Simulation summary

theta-Al$_2$O$_3$, N at the O position next to N at the O position, charge +1, spin 1/2, on the O site with 3 Al at a mean 1.79 Å and the O site with 3 Al at a mean 1.79 Å, about C2h symmetry, nucleus: Al with 5 O at 1.85 to 2.00 Å and 1 N at 2.04 Å, 2.04 Å from the atom with the most spin, mean of 2 alike by PBEsol on HSE06 geometries (remark: this charge is never the stable one; the isotropic part lacks core polarization) -> ²⁷Al isotropic hyperfine coupling constant -10.9 MHz, ²⁷Al anisotropic hyperfine constant b (A∥ = a + 2b) 0.47 MHz
wurtzite AlN in P63mc, Hf on Al's site next to Li on Al's site, charge 0, spin 1/2, about C1 symmetry, nucleus: Al with 4 N at 1.87 to 1.89 Å, 1.89 Å from the atom with the most spin, the lower in isotropic coupling's size of 2 such by r2SCAN on HSE06 geometries (remark: the isotropic part lacks core polarization) -> ²⁷Al isotropic hyperfine coupling constant -27.6 MHz, ²⁷Al anisotropic hyperfine constant b (A∥ = a + 2b) 0.87 MHz